Calculated properties

## rhombohedral BaSn<sub>3</sub> [R-3m, No. 166]
r²SCAN results
E<sub>form</sub>: -0.5 eV atom⁻¹
experiment: BaSn3 (P63/mmc): formation enthalpy = -194.6 kJ/mol

## monoclinic Rb<sub>2</sub>SrV<sub>3</sub>F<sub>12</sub> [C2/m, No. 12]
r2SCAN+U results
E<sub>form</sub>: -3.3 eV atom⁻¹

## orthorhombic Mg<sub>2</sub>Cu<sub>4</sub>Al<sub>3</sub> [Cmce, No. 64]
r²SCAN results
E<sub>form</sub>: -0.2 eV atom⁻¹

## orthorhombic Ba<sub>4</sub>CaCu<sub>2</sub>O<sub>6</sub>(CO<sub>3</sub>) [Amm2, No. 38]
r2SCAN+U results
remark: Its Cu is formally divalent, but has no moment here. Opposed spins weren't tried, and may lie lower and have a far wider gap, so this state and its values may be false
E<sub>form</sub>: -2.4 eV atom⁻¹